Calculated properties

* Zn3Cd2In2S8 (space group F222): PBEsol+D3 (remark: doubtful: it includes the strain energy of another functional's geometry) ΔH_mix relative to Zn₅In₂S₈ (I4̄m2) and Cd₅In₂S₈ (I4̄m2) 6.415 meV per atom
* Zn2Cd3In2S8 (space group F222): r²SCAN+D3(BJ)-ATM (remark: doubtful: it includes the strain energy of another functional's geometry) ΔH_mix relative to Zn₅In₂S₈ (I4̄m2) and Cd₅In₂S₈ (I4̄m2) 7.167 meV per atom